DFT results

DFT-PBEsol gives UAu$_2$Sn [R-3m] a formation energy of -0.2 eV atom⁻¹.